Simulation summary

gallium(III) sulfide (Ga2S3) [C2/m] by r2SCAN+rVV10 => density 3.48 g/cm³ [experimental value: Ga2S3 (Cc): density = 3.7 g/cm³]
NpTe2 [P4/nmm] by r2SCAN+rVV10 => density 9.09 g/cm³
Ta2Co2LaSr3O12 [Pm] by r2SCAN+U => density 7.06 g/cm³
Pt6NiFe [P4/mmm] by r2SCAN => density 18.4 g/cm³
Ga9In2Zn [P4/mmm] by r2SCAN => density 6.56 g/cm³
Ni2LaSbAs [P4/nmm] by r2SCAN => density 8.04 g/cm³
SrNi2(PO4)2·2H2O [C2/m] by r2SCAN+U => density 3.95 g/cm³
AuIr5Sc6 [Cmmm] by r2SCAN => density 11.6 g/cm³
Ta4BaO11 [P6322] by r2SCAN (remark: elastically unstable) => density 8.00 g/cm³
MnGeO2 [P21] by r2SCAN+U+rVV10 (remark: elastically unstable) => density 5.11 g/cm³
Ba3TiTa4O15 [Pc] by r2SCAN => density 7.50 g/cm³
CrRbF6 [R-3] by r2SCAN+U => density 3.49 g/cm³
FeAu2F8 [P21/c] by r2SCAN+U => density 6.36 g/cm³
LaSr [P4/nmm] by r2SCAN => density 4.02 g/cm³
Nb3Sb3O13 [Cm] by r2SCAN => density 4.79 g/cm³
K2NaPuBr6 [P21/c] by r2SCAN+rVV10 => density 4.18 g/cm³
Pt5LaSb [R-3] by r2SCAN (remark: elastically unstable) => density 15.6 g/cm³
sillenite FeBi25O40 [P23] by r2SCAN+U => density 9.12 g/cm³
IrYO5 [C2/c] by r2SCAN => density 6.18 g/cm³
C14H10CdN6Zn [Cccm] by r2SCAN+rVV10 => density 1.67 g/cm³
Ga4Zr5 [P63/mcm] by r2SCAN => density 6.97 g/cm³
YTeSe [Immm] by r2SCAN+rVV10 => density 5.93 g/cm³
Bi2Sn3S8 [C2/m] by r2SCAN+rVV10 => density 5.02 g/cm³
Ag6Pd [R-3m] by r2SCAN (remark: elastically unstable) => density 10.5 g/cm³